First-principles data

| Compound | Space group | Case | Functional | Remark | Result |
|---|---|---|---|---|---|
| (110) surface of silicon with every outermost atom terminated by a single hydrogen atom | - | etch step Cl2(g) → Cl (on a further H) + Cl (on the site's own Si and its neighbour Si), with the surface's Si-Si (the named bond) and Si-H parted, which frees HCl (the first reaction of Cl2 near the Si-Si chain bond of (*Si)(*SiH)SiCl2; once the site has reacted with 1 HCl), 1.25 nm² cell | transition-state theory on HSE06-D3(BJ)//r²SCAN+rVV10 | r2SCAN+rVV10 missed its lab check on barriers; another bond may react more easily | log₁₀[r(1 Torr, 25 °C)/s⁻¹] for reaction from the gas phase (r per free site) -3.7; log₁₀[r(1 Torr, 250 °C)/s⁻¹] for reaction from the gas phase (r per free site) -1.0; log₁₀[r(1 Torr, 600 °C)/s⁻¹] for reaction from the gas phase (r per free site) 0.6; log₁₀ of the surface reaction rate constant k (s⁻¹) from the adsorbed state at 25 °C 2.3; log₁₀ of the surface reaction rate constant k (s⁻¹) from the adsorbed state at 250 °C 6.5; log₁₀ of the surface reaction rate constant k (s⁻¹) from the adsorbed state at 600 °C 8.8 |
| amorphous oxide with a metal composition of In:Ga:Zn = 1:3:2 | - | Zn atom (bonded to 4 O at 1.92 to 2.22 Å), defect-free, quenched sample 7 | LAK on r²SCAN geometries | such values missed their lab check; a learned potential made the glass | C_Q (e²qQ/h) of ⁶⁷Zn 36.7 MHz |
| bare Ru(0001) surface | - | reaction [CH3O3S]* + HfCl4 → Cl* + [CH3O3S]HfCl3* at a full inhibitor layer of methanesulfonic acid (bound by MeSO3H → CH3SO3* + ½ H2; 5.7 per nm²), 1.57 nm² cell | optB88-vdW//r²SCAN+rVV10 | not checked against measurements; the top may be a constrained point on the way into the layer | saddle-point energy relative to the isolated reactants -0.20 eV |
| gaseous CuF(dmap) | - | name: (1-dimethylamino-2-propoxo)fluorocopper | PBE0-D3(BJ)//ωB97X-D3(BJ) | not checked against measurements; the double hybrid and the other functionals disagree | vertical first electron affinity 0.99 eV; first VDE of the corresponding monoanion 2.33 eV |
| low-density a-InGaZnO₄ model with ρ = 4.75 g·cm⁻³ | - | Zn atom (bonded to 4 O; 3.62 Å from the defect) at an O vacancy (charge 0; the missing O was bonded to 2 In and 1 Zn; nearest metals In at 2.1 Å, In at 2.2 Å, Zn at 2.5 Å, Zn at 2.8 Å and Zn at 3.6 Å) | LAK on r²SCAN geometries | such values missed their lab check; a learned potential made the glass | C_Q (e²qQ/h) of ⁶⁷Zn 15.6 MHz |
| layered hexagonal Al₀.₇₅Sc₀.₂₅N alloyed with B (2.08% of the cation sublattice), flat layers imposed | - | stress-free, one quasi-random Al35Sc12BN48 cell | r²SCAN+rVV10 | - | cell volume per cation 21.07 Å³; c/a 1.270 |
| (112)[11̄0] symmetric tilt GB of C11b MoSi₂ with an interstitial H solute | - | one solute atom per 0.82 nm² | PBEsol | not checked against measurements | minimum segregation energy over all sites, referenced to an interstitial site in bulk MoSi₂ (negative = attractive) -0.97 eV |
| gaseous SnMe3(NEt2)⁺ | - | doublet, cation of: (diethylamido)trimethyltin | ωB97X-D3(BJ) | - | center–ligand internuclear distance R(Sn–C) 2.111 angstrom; Sn–N interatomic distance 2.184 angstrom; minimum bond angle θ(C–Sn–C) 116 °; largest carbon–tin–carbon bond angle 118 °; smallest angle between Sn–C and Sn–N bonds at the same Sn atom 100 °; largest carbon–tin–nitrogen bond angle 102 ° |
| nitrogen incorporated in place of oxygen in an amorphous oxide of In, Ga and Zn in the atomic ratio 1:1:4 | - | at an O site originally bonded to Ga at 1.82 Å, Zn at 1.89 Å, Zn at 1.92 Å | HSE06 (relaxed in HSE06) | a learned potential made the glass; not checked against measurements, and a related check on crystals missed; one site in one model | charge-state transition level (+1/0) under the CBM 1.75 eV; charge-state transition level (0/-1) under the CBM -0.10 eV; charge-state transition level (+1/-1) referenced to the VBM 1.63 eV; charge-state transition level (+1/0) referenced to the VBM 0.71 eV; charge-state transition level (0/-1) referenced to the VBM 2.55 eV |
| AlCl₃ adsorbate on Mo(110) | - | - | rev-vdW-DF2 | this method missed its lab check on binding energies; some starts fell apart, so it may be short-lived | harmonic ΔG_ads at 200 °C, 10 Pa -1.22 eV; harmonic ΔG_ads at 300 °C, 10 Pa -0.97 eV; harmonic ΔG_ads at 400 °C, 10 Pa -0.73 eV |
| α-quartz silicon dioxide | P3₂21, no. 154 | O-site C neighboring O-site C (CO–CO), charge -1, spin 1/2, about C1 symmetry, nucleus: Si with 3 O at 1.62 to 1.64 Å and 1 C at 1.80 Å, 1.8 Å from the atom with the most spin | HSE06 | the isotropic part lacks core polarization | smallest-magnitude principal value of the ²⁹Si hyperfine tensor 10.9 MHz; ²⁹Si hyperfine parameter A_2 (principal values ordered by magnitude) 17.7 MHz; ²⁹Si HF tensor principal value A_ii (largest in magnitude) 18.4 MHz |
| first intermediate in the aqueous cleavage of the Si-N bond of SiF2-NH in the ring SiF2NH(SiH2NH)2 (a cluster model of silicon nitride) by HF | - | 3 further explicit waters, etchant at 1 mol/L, associative path; at this point: adduct | B3LYP-D4/C-PCM | - | r(Si–N_leaving) 1.742 angstrom |
| wurtzite Al0.67Sc0.33N with Mg on 12.5% of the cation sites and compensating vacancies on 4.17% of the N sites | - | stress-free, one quasi-random Al26Sc16Mg6N46 cell, single domain | r²SCAN+rVV10 | not checked against measurements | elastic constant C11 261 GPa; elastic constant C12 134 GPa; elastic constant C13 118 GPa; elastic constant C33 155 GPa; elastic constant C44 95 GPa |
| alpha-aluminum oxide | R3̄c, no. 167 | Al-site C (CAl), charge 0, spin 1/2, about C3 symmetry, nucleus: Al with 6 O at 1.83 to 1.97 Å, 2.95 Å from the atom with the most spin, mean of 3 alike | PBEsol on HSE06 geometries | the isotropic part lacks core polarization | a_iso(²⁷Al) 7.68 MHz; ²⁷Al dipolar hyperfine coupling b (A_∥ = a_iso + 2b) 0.99 MHz |
| monoclinic P21/c HfO₂ | - | stress-free | r²SCAN+rVV10 | - | Born effective charge Z* of Hf (average) 5.14 e; Born effective charge Z* of O (average) -2.57 e |
| H₂_ads + Cl_ads -> HCl_ads + H_ads on NiSi₂(111) (Si-terminated) | - | - | r²SCAN+rVV10//rev-vdW-DF2 | not checked against measurements | reaction energy relative to isolated adsorbed species, without coadsorbate interactions 0.83 eV |
| structurally distorted (100)-oriented cubic TaN with a bare surface | - | C atom (in C2H6N; bonded to 3 H and N; one of 2 alike) of reacted SiMe3(NMe2) (split into C3H9Si (on N) and C2H6N (on Ta)), coverage 0.65 per nm² | RPBE ΔSCF on r²SCAN+rVV10 geometries | not checked against measurements; the thin slab distorts; the surface is metastable, as it has a lower form; the slab is probably too thin, so it may be 0.4 eV off; other products may be lower | C 1s BE shift from C attached to 3 H and one N in TMSDMA vapor, after addition of the adsorbate-free substrate's work function -2.01 eV |
| gas-phase dissociation Ru(allyl)2(cod) → Ru(allyl)2 + cod | - | cod: 1,5-cyclooctadiene | r²SCAN-D4//ωB97X-D3(BJ) | not checked against measurements; a ground state's spin is unsure | bond dissociation energy (BDE) at 0 K 2.41 eV |
| Ge substituting for one Ir atom at a depth of 2.3 Å in Al/Ir-terminated IrAl(110) | - | - | BEEF-vdW on rescaled rev-vdW-DF2 geometries | the same calculation in rev-vdW-DF2 missed its lab check on pure metals | substitution energy of Ge for Ir relative to bulk Ge and bulk Ir 2.50 eV; energy of segregation from the corresponding site 4.4 Å deep to this site (negative if favorable) -0.86 eV |
| interstitial O₂ molecule in a-InZnO with In:Zn = 2:1 | - | at a site beside a void where it rests at charge 0 as a triplet O2 molecule, with O bonded to no metal, and O bonded to no metal, Fermi level at the conduction band minimum, against O2 gas | HISS | a learned potential made the glass; not checked against measurements, and a related check on crystals missed; without dispersion; one site in one model | defect formation energy, q = 0 0.97 eV; defect formation energy, q = -1 -0.16 eV; defect formation energy, q = -2 -1.09 eV |
| gaseous ZnH(OtBu)⁻ | - | doublet, anion of: (tert-butoxo)hydridozinc | ωB97X-D3(BJ) | the ion is at best metastable | q_Hirshfeld(Zn) -0.14 e; Hirshfeld charge of the lone H atom attached to the central Zn atom -0.25 e; q_Hirshfeld(OtBu) -0.61 e; Hirshfeld spin population on the Zn atom 0.83; Hirshfeld spin on the terminal H bound directly to the central Zn 0.10; net spin population on the t-butoxy moiety from Hirshfeld partitioning 0.07 |
| chlorine atom adsorbed on the (111) surface of palladium | - | 1.7 Cl atoms/nm², most stable site | BEEF-vdW on rescaled rev-vdW-DF2 geometries | the same calculation in rev-vdW-DF2 missed its lab check on pure metals | adsorption energy (Cl taken from gaseous HCl minus ½ H2, negative if exothermic) -0.77 eV |
| tungstenite (tungsten disulphide) | P6₃/mmc, no. 194 | W-site Bi (BiW) | r²SCAN+rVV10 | this charge state isn't settled | Bader charge of the Bi atom in charge state -1 1.24 e |
| wurtzite CoO(0001) with 5.7 bridging OH per nm² (a model of cobalt's native oxide) | - | reaction O-H* + Ru(tmm)(CO)3 → O-Ru(CO)3(tmm·H)* (Ru(tmm)(CO)3 = tricarbonyl(trimethylenemethane)ruthenium) at a full inhibitor layer of acetic acid (bound by AcOH + OH* → C2H3O2* + H2O; 5.7 per nm²), less one molecule per cell,, 1.40 nm² cell, gas at 10 Pa | transition-state theory on HSE06-D3(BJ)//r²SCAN+rVV10 | not checked against measurements; a higher saddle may lie on the way; an unconfirmed saddle; with estimated vibrations | Arrhenius activation energy of the reaction from the adsorbed state at 250 °C 1.82 eV; log10 of the rate constant from the adsorbed state in s⁻¹ at 250 °C -5.1; decadic logarithm of the reaction probability per incident molecule at 250 °C -17.2 |
| periodic bulk crystal of GaF₃ | R-3c | etch reaction GaF3(s) + HNMe2(g) → GaF2(NMe2)(g) + HF(g) | HSE06-D3(BJ)//r²SCAN+rVV10 | only r2SCAN+rVV10 has a lab check's verdict | overall reaction energy, normalized per atom removed 2.72 eV |
| C₉H₈NO⁺ in water | - | singlet, protonated at phenolic O and ring N; ligand, in any protonation state: 8-hydroxyquinolinate | ωB97M-V/SMD//B3LYP-D4 with no outer waters | - | orbital energy of the HOMO -8.809 eV; LUMO eigenvalue (state may have diffuse character) -0.682 eV; solvation energy ΔE_solv in implicit solvent -231.5 kJ mol⁻¹; dipole moment in the center-of-mass frame 3.48 D |
| elementary step WCl₂(ads) + H(ads) → WCl(ads) + HCl(ads) on tetragonal WSi₂(112) with Si termination | - | - | harmonic transition-state theory on optB88-vdW//rev-vdW-DF2 | the same calculation in rev-vdW-DF2 missed its lab check on barriers | log10(k_f/s⁻¹) at 200 °C, per site at unit coverages -4.7; log10(k_f/s⁻¹) at 300 °C, per site at unit coverages -1.6; log10(k_f/s⁻¹) at 400 °C, per site at unit coverages 0.6; log10 of the reverse rate constant in s⁻¹ at 300 °C, per site at unit coverages 9.7 |
| BaPd2P2 | P4/mmm | r2SCAN structure | LAK + Boltzmann transport with a constant mean free path | the same calculation in r2SCAN missed its lab check; so anisotropic that a polycrystal's value can lie far from the mean | initial slope dρ_H/dB of the ordinary Hall resistivity for B ∥ a at 295 K (negative if electron-like) 3.45 ×10⁻¹⁰ m³/C; ordinary Hall resistivity per unit field ρ_H/B at 295 K for weak B along c (negative for electron-like conduction) -0.684 ×10⁻¹⁰ m³/C; ordinary Hall coefficient R_0 in the weak-field limit at 295 K, averaged over directions (negative for electron-like carriers) 2.07 ×10⁻¹⁰ m³/C |
| amorphous oxide with a metal composition of In:Ga:Zn = 4:1:1 | - | Zn atom (bonded to 4 O; 2.83 Å from the defect) at interstitial H (charge -1; as H on metal; nearest metals In at 1.8 Å, In at 2.1 Å, Zn at 2.2 Å, Zn at 2.8 Å and Ga at 3.0 Å) | r2SCAN | such values missed their lab check; a learned potential made the glass; the structure isn't a minimum in HSE06; usually not the lowest form at this charge | C_Q (e²qQ/h) of ⁶⁷Zn 23.3 MHz; EFG asymmetry parameter η 0.28 |
| C₂H₂ adsorbate on Rh(111) | - | - | detailed balance with unit sticking on r²SCAN+rVV10//rev-vdW-DF2 | the same calculation in rev-vdW-DF2 missed its lab check on binding energies; the slab's lower magnetic state isn't used | log10(k_d/s⁻¹) for desorption at 200 °C -16.2; log10(k_d/s⁻¹) for desorption at 300 °C -10.4; log10(k_d/s⁻¹) for desorption at 400 °C -6.4 |
| β-silicon nitride | P6₃/m, no. 176 | H in an interstitial position neighboring O in an interstitial position (Hᵢ–Oᵢ), net spin 1 μB at charge 0 and 0 μB at charge -1, in a metastable form at charge -1 | HSE06 | one charge is never the lowest (negative U) | generalized coordinate change ΔQ, charge states 0/-1 2.37 amu^½ Å; largest atom displacement on changing charge state, 0/-1 0.31 angstrom |
| gas-phase dissociative electron attachment e⁻ + InMePh → InMe + Ph⁻ | - | - | CCSD(T)//ωB97X-D3(BJ) | not checked against measurements | thermochemical threshold at 0 K 0.42 eV |